Calculated properties

shorted metal-ferroelectric-metal structure of Pca2_1 HfO2(001) with Ti-terminated TiN(111) as top and bottom electrodes, 8 cation planes thick, rock-salt TiN strained to fit the film, abrupt single-domain model, polarization counted from cubic fluorite, with 1/2 F added for each outermost cation at its top interface by spin-polarized r²SCAN+rVV10 on geometries relaxed without spin (remark: not checked against measurements) => Eup − E_down per unit area -0.21 J m-2
a shorted capacitor of polar (Pca21) HfO2 (001) between Mo(110) electrodes, 8 cation planes thick, bcc Mo strained to fit the film, abrupt single-domain model, polarization counted from cubic fluorite, with 1/2 O removed and 1/2 N added for each outermost cation at its top interface by PBEsol with a finer k-mesh on r²SCAN+rVV10 geometries (remark: not checked against measurements) => Eup − E_down per unit area -0.01 J m-2
Mo/o-Hf0.5Zr0.5O2/Mo stack in short circuit ((001)-oriented Pca2_1 film, (110)-oriented metal), 8 cation planes thick, ordered alloy, bcc Mo strained to fit the film, abrupt single-domain model, polarization counted from cubic fluorite, with Mo in place of all the outermost cations and 1 O added for each outermost cation at its top interface by r²SCAN+rVV10 (remark: not checked against measurements; an energy is sensitive to spin) => Eup − E_down per unit area -1.09 J m-2
shorted VN/BaTiO3/VN ferroelectric capacitor (tetragonal P4mm film, all layers (001)-oriented), 16-cation-plane film ending in TiO2 below and BaO above, B1 VN in-plane strained to match the film, abrupt monodomain model by spin-polarized r²SCAN+rVV10 on geometries relaxed without spin (remark: not checked against measurements) => Eup − E_down per unit area -0.10 J m-2
shorted metal-ferroelectric-metal structure of Pca2_1 Hf0.5Zr0.5O2(001) with O-terminated RuO2(100) as top and bottom electrodes, 8 cation planes thick, ordered alloy, rutile RuO2 strained to fit the film, abrupt single-domain model, polarization counted from cubic fluorite, with 1/2 O removed and 1/2 F added for each outermost cation at its top interface by PBEsol on r²SCAN+rVV10 geometries (remark: not checked against measurements; an electrode reconstructed; an energy is sensitive to spin) => Eup − E_down per unit area 0.30 J m-2
a shorted capacitor of polar (Pca21) Hf0.5Zr0.5O2 (111) between Pt(111) electrodes, 6 cation planes thick, ordered alloy, fcc Pt strained to fit the film, abrupt single-domain model, polarization counted from cubic fluorite, with W in place of all the outermost cations and 1 O added for each outermost cation at its top interface by PBEsol on r²SCAN+rVV10 geometries (remark: not checked against measurements; an electrode reconstructed) => Eup − E_down per unit area 0.07 J m-2
a shorted capacitor of tetragonal (P4mm) PbZr0.5Ti0.5O3 (001) between TiC(001) electrodes, 16 cation planes thick, ending in (Zr,Ti)O2 below and PbO above, ordered alloy, rock-salt TiC strained to fit the film, abrupt single-domain model by LDA on r²SCAN+rVV10 geometries (remark: not checked against measurements; the electrode is strained by up to 7.7%) => Eup − E_down per unit area 0.48 J m-2